Calculated properties

amorphous In-Ga-Zn oxide (In:Ga:Zn = 4:1:1), In atom (bonded to 6 O at 2.10 to 2.25 Å), defect-free, quenched sample 6 | LAK on r2SCAN geometries (remark: such values missed their lab check, which had only other elements; a learned potential made the glass) | QCC C_Q for In-115: 102 MHz
gas-phase dissociative ionization e⁻ + PtCp2 → PtCp + Cp⁺ + 2 e⁻ | PBE0-D3(BJ)//ωB97X-D3(BJ) (remark: not checked against measurements) | thermochemical onset at 0 K: 11.62 eV
CMo₂ (space group #60), Mn diffusing interstitially, lattice constants a < c < b | optB86b-vdW on r2SCAN geometries (remark: not checked against measurements; a lower path may be missing) | energy barrier for migration parallel to [001]: 0.95 eV | activation energy for migration in three dimensions: 0.95 eV | solution energy at the highest saddle point, relative to bulk Mn: 4.60 eV
baddeleyite-type HfO₂, Cu in an interstitial position paired with Zr incorporated on the Hf sublattice, charge +2, spin 1/2, about C1 symmetry, nucleus: Zr with 7 O at 2.04 to 2.26 Å, part of the defect, 3.8 Å from the atom with the most spin | PBEsol on HSE06 geometries | spin density integrated over the atom's Voronoi cell: 0.003 electrons
gaseous AlBrI2, name: bromodiiodoaluminium | binary-encounter-Bethe (BEB) theory on G0W0 levels//ωB97X-D3(BJ) (remark: this method missed its lab check) | peak total electron-impact ionisation cross-section: 17.8 Å²
solid nickel (space group Fm-3m), etch reaction Ni(s) + 2 CH3COOH(g) → Ni(CH3COO)2(g) + H2(g) | r2SCAN+rVV10 (remark: a structure isn't fully relaxed; another spin state is close in energy) | net reaction energy per atom removed: 1.25 eV
In₂O₃(111) (bixbyite, Ia-3, fluorinated surface, 3.4 F/nm²), ligand transfer F* + Hacac → acac* + HF, which hands acac to a top In atom (originally bonded to 3 O and 3 F), surface unit cell of 1.78 nm² | r2SCAN+rVV10 (remark: this method missed its lab check on barriers; a barrierless path may exist; no saddle was found; the barrier may be largely the molecule's release from another site; the ligand ends on another atom; the reagent may bind far more strongly at the surface's O) | intrinsic activation energy (relative to the adsorbed reactant): 0.73 eV
Pca2₁ ZrO₂ with 6.25% Er on cation sites, compensated by vacancies on 1.56% of O sites, (001)-oriented film at -2% epitaxial strain, biaxial, one Zr₃₀Er₂O₆₃ special quasirandom structure, uniform switching through the Pbcm phase, oxygen ions passing through the cation planes | DFT (LDA) (remark: the same calculation in r2SCAN+rVV10 missed its lab check; real films switch at far lower fields) | intrinsic coercive field from the maximum slope of the switching path, forward: 18.5 MV/cm | intrinsic coercive field from the maximum slope of the switching path, backward: 17.4 MV/cm